Cs2ZnBrCl3 (P21/m) was studied in HSEsol, where its net moment equals 0.00 μB per atom.

Within r2SCAN, trigonal Eu2LiN (P-3m1, trigonal) is found to have a largest atomic moment of 6.65 μB, a magnetisation of 0.00 T, a size of the spin polarisation at Fermi level of 0.0 % and a lead of parallel spins over the best other order of -9 meV per magnetic atom.

MgZnS2 (P63mc) was studied in r2SCAN, where its net moment equals 0.00 μB per atom.

Within PBE, CrAs (P63/mmc) is found to have a net moment of 0.00 μB per atom. When CrAs (zincblende, F-43m) is measured, the saturation moment per atom is 1.5 μB (film, 300 K, epitaxial on GaAs(001), field in plane, SQUID magnetometry).